compound, space group, case, theory, energy to give off solid Ag2S [eV per formula unit of Ag₂S], first-step weight loss due to Ag2S release [%], energy change ΔE on losing sulfur as a solid [eV per S atom], first-step mass loss due to S release [%]
monoclinic Ag2SiS3, P21/c, "species: Ag2S S, start: crystal", DFT-r2SCAN, 0.16, 72.9, 0.53, 9.4